Simulation summary

At the PBEsol level, NaCl3 (R-3m) (+1% uniaxial strain along [1-100], other dimensions held) shows a me* of 0.73 m₀.
At the PBEsol level, sodium cyanide (Cc, No. 9) (0.5 GPa) shows a theoretical direct band gap of 4.809 eV.
At the r2SCAN+D3(BJ) level, As10Te3 (R-3m, No. 166) (6 GPa) (remark: doubtful) shows a density of states within about 0.4 eV of the Fermi energy of 0.223 states/eV per atom.
At the rVV10 level, Sn4Ta4TeSe3 (I4mm, No. 107) (+1% equibiaxial strain in (001)) shows a V/N of 24.8 Å³ per atom.
According to HSE06, Mg2Ta2O7 (C2/m, No. 12) (-0.5% strain applied along the [100] axis) has a theoretical direct band gap of 5.584 eV and a median ħω of optical transitions of 10.46 eV.
According to r2SCAN, CoReS4 (Cmmm, No. 65) has a density of states within about 0.2 eV of the Fermi energy of 0.763 states/eV per atom.
At the MACE-MPA-0 (machine-learned potential) level, Pb3Hg3SeTe5 (Cm) shows a modulus of rigidity (Hill average) of 6.02 GPa, a Young's modulus (Voigt–Reuss–Hill average) of 16.62 GPa, a polycrystalline Poisson's ratio ν (Hill average) of 0.381, an isotropic aggregate VP of 2.096 km/s, an aggregate shear-wave velocity VS of 0.918 km/s and a Debye temperature from elastic constants of 92.12 K.
According to TM, beta-oxygen (+2% equibiaxial strain in (0001)) (remark: doubtful) has a directional harmonic mean hole mass ⟨1/mh*⟩⁻¹ of 4.875 m₀.